Computed values

Task: estimate the GGA-PBEsol result for ZrV6Fe2 in C2/m.
Answer: bulk modulus 199 GPa

Task: estimate the GGA-PBEsol result for ordered Cd₀.₂₅Hg₀.₁₂₅Zn₀.₆₂₅S in Cm.
Answer: bulk modulus 70 GPa

Task: estimate the PET-OMAD-S (machine-learned potential) result for ordered Sc₆IrTe₁.₅Se₀.₅ in P6̄.
Answer: bulk modulus 77 GPa

Task: estimate the GGA-PBEsol result for Ba₄GeTeBr₂ in P2/m.
Answer: bulk modulus 22 GPa